Simulation summary

gallium zinc oxide (amorphous, 1 Ga per 1 Zn), O atom (bonded to 2 Ga and 2 Zn; to 2 Ga and 1 Zn without the defect; 2.56 Å from the defect) at interstitial H (charge -1; as H on metal; nearest metals Ga at 1.5 Å, Zn at 2.8 Å, Zn at 2.9 Å, Ga at 3.1 Å and Ga at 3.2 Å) / HSE06 on r2SCAN geometries (remark: such values missed their lab check; a learned potential made the glass; usually not the lowest form at this charge) / ¹⁷O quadrupole coupling C_Q (eQV_zz/h) -2.34 MHz